{"formula": "additional F atom in a-Ta₇₅Si₂₅", "case": "mean over cells, at the highest saddle of the easiest endless path", "xc": "r2SCAN", "remark": "a learned potential made the glass", "minimum F–host separation [Å]": 2.11, "CN of F": 3.7}
{"formula": "additional F atom in a-W₃₆Si₁₄N₅₀", "case": "mean over cells, at the highest saddle of the easiest endless path", "xc": "r2SCAN", "remark": "a learned potential made the glass", "minimum F–host separation [Å]": 1.93, "CN of F": 3.7}